Calculated properties

Ag$_6$Cu (R$\bar{3}$) by PBEsol => bulk elastic modulus 123 GPa
Na2Ga2GeSe6 (Fdd2), In substituting for Ge, 1 in 4 by HSE06 (remark: doubtful) => net magnetic moment of the simulation cell (spin only) 1 Bohr magnetons
RhCo$_2$Al$_4$ (R$\bar{3}$m) by PET-OMat-S (machine-learned potential) => enthalpy of formation -0.61 eV per atom
Sr$_3$Zn$_2$Al$_7$ (C2/m) by r2SCAN+rVV10 => electronic DOS in a window of about ±0.4 eV centered on the Fermi energy 0.339 states/eV per atom
Ra$_2$LuMoO$_6$ (Fm$\bar{3}$m), neutral lutetium vacancy ($\mathrm{V_{Lu}}$), 40-atom cell by r2SCAN => electronic DOS in a window of about ±0.4 eV centered on the Fermi energy 0.158 states/eV per atom
Hf$_4$SSe$_6$Te (P3m1), neutral selenium vacancy ($\mathrm{V_{Se}}$) (site 5 of 6), 36-atom cell by optB88-vdW => electronic DOS in a window of about ±0.4 eV centered on the Fermi energy 0.345 states/eV per atom
PtPd$_4$Cu$_4$ (I4/mmm), (100) surface plane, 8.0 Å film by optPBE-vdW (remark: doubtful: it includes the strain energy of another functional's geometry) => γ$_{surf}$ 1.62 J/m2
Ti$_2$VMo$_5$N$_4$ (Pmm2), neutral antisite titanium on the molybdenum sublattice ($\mathrm{Ti_{Mo}}$) (site 1 of 5), 24-atom cell by LAK => electronic DOS in a window of about ±0.4 eV centered on the Fermi energy 0.500 states/eV per atom
V6RhCo (Pm-3), Ir substituting for Co, 1 in 4 by r2SCAN => electronic DOS in a window of about ±0.4 eV centered on the Fermi energy 0.897 states/eV per atom
NiSn (P6/mmm), (10-11) surface, 8.3 Å film by PBEsol => calculated bandgap energy 0.00 eV
TaW$_2$MoAs$_6$ (Cm), neutral antisite tantalum on the tungsten sublattice ($\mathrm{Ta_{W}}$) (6-fold site), 30-atom cell, from the pure elements by HSE06 (remark: doubtful: it includes the strain energy of another functional's geometry) => formation energy -0.70 eV
Ir$_2$W$_2$PO$_9$ (Cm), far pair by optB88-vdW (remark: doubtful: it includes the strain energy of another functional's geometry) => pair binding energy (negative = bound) 0.741 eV
Fe$_2$MnGeN (I4/mcm) by SevenNet-0 (machine-learned potential) => mean atomic volume 10.9 Å³ per atom
RbTl2F7 (Cmmm), (100) surface, 3.4 Å film by PET-MAD-S 1.6 (machine-learned potential) => γ$_{surf}$ 0.47 J/m2
Rb$_2$AuCl (R$\bar{3}$m), selenium incorporated on the chlorine sublattice ($\mathrm{Se_{Cl}}$), 1 in 7 by DSH => calculated E$_{LUMO}$ − E$_{HOMO}$ 2.635 eV, net magnetic moment of the simulation cell (spin only) 1 Bohr magnetons, highest spin magnetic moment among all atomic sites 0.846 Bohr magnetons
Cu2TlInS4 (I-4), Cd substituting for In, 1 in 4 by PET-MAD-S 1.6 (machine-learned potential) => ΔE$_{sub}$ 0.28 eV
Mg$_7$Al (I4/mmm), neutral magnesium vacancy ($\mathrm{V_{Mg}}$) (next to 12 Mg), 40-atom cell by TPSS => electronic DOS in a window of about ±0.4 eV centered on the Fermi energy 0.451 states/eV per atom
Mn$_2$ReCdGe$_2$ (Cccm) by r2SCAN => mean atomic volume 17.8 Å³ per atom
Ta2W2S7Te (P1), neutral W vacancy (5-fold site), 24-atom cell, from the pure elements by HSE06+D3(BJ) (remark: doubtful: it includes the strain energy of another functional's geometry) => formation energy 3.90 eV
Fe$_3$Pt$_2$Pd (P4/mmm) by HSE06 => net magnetic moment μ 1.81 μB per atom
Zr$_4$FeGa (P4/mcc), (110) surface plane, 9.1 Å film by r2SCAN+rVV10 => calculated bandgap energy 0.00 eV
Nb4AlC2P (P-6m2), (11-20) surface, 7.9 Å film by r2SCAN => average nearest-neighbor distance 2.252 Å, geometric slab thickness excluding atomic radii 7.058 Å, shortest interatomic contact 2.066 Å
WVO$_4$ (I4$_1$md), (110) surface plane, 9.4 Å film by r2SCAN => average nearest-neighbor distance 1.886 Å, geometric slab thickness excluding atomic radii 9.598 Å, shortest interatomic contact 1.807 Å
HfSn$_4$SSe$_9$, phosphorus incorporated on the selenium sublattice ($\mathrm{P_{Se}}$) (site 2 of 9) in a sheet, 1 in 18 by PBEsol => ΔE$_{sub}$ 2.08 eV
HfWSi (Pnma) by PBEsol => enthalpy of formation -0.67 eV per atom
Zn$_4$STe$_3$ (I$\bar{4}$2m), phosphorus incorporated on the sulfur sublattice ($\mathrm{P_{S}}$), 1 in 4 by r2SCAN => a 5.904 Å, c-axis length 11.92 Å, average distance from the dopant site to its 4 nearest neighbors 2.311 Å, lattice volume change on a per-atom basis -0.317 %
In2Se5 (I4/m) by r2SCAN => conduction-band effective mass 0.22 m0
TiNbSi$_4$ (F222), (110) surface plane, 4.1 Å film by PBEsol => γ$_{surf}$ 2.17 J/m2
Rh3Bi2S2 (I213) by HSE12s => electronic DOS in a window of about ±0.4 eV centered on the Fermi energy 0.423 states/eV per atom
Ga$_2$Al$_2$NP$_3$ (P1), neutral aluminum vacancy ($\mathrm{V_{Al}}$) (next to 2 N), 32-atom cell, from the pure elements by r2SCAN => formation energy 4.44 eV
MgMn2Te4 (I41/amd) by r2SCAN => a 8.320 Å, c-axis length 11.77 Å
Ba$_2$ScO$_4$ (I4/mmm), (100) surface plane, 6.2 Å film by WC (remark: doubtful: it includes the strain energy of another functional's geometry) => γ$_{surf}$ 0.92 J/m2